Computed values

| Crystal | System | Method | Remark | Transition level above valence band of monolayer WS2 (+2/+1) [eV] | Transition level below conduction band of monolayer WS2 (+2/+1) [eV] | Transition level above valence band of amorphous HfO2 (+2/+1) [eV] | Transition level below conduction band of amorphous HfO2 (+2/+1) [eV] | Transition level above valence band of monolayer WS2 (+1/-1) [eV] | Transition level below conduction band of monolayer WS2 (+1/-1) [eV] |
|---|---|---|---|---|---|---|---|---|---|
| V_W in the near-interface region of amorphous HfO$_{2}$ on a WS$_{2}$ monolayer | depth 3.1 Å in the WS$_{2}$ monolayer from interface 2, 6 S neighbours | HSE06+D3(BJ) | one site in one model; the carrier is trapped on other atoms nearby; not converged with the cell's size; this method missed its lab check | 0.64 | 1.43 | 1.99 | 3.56 | 0.70 | 1.37 |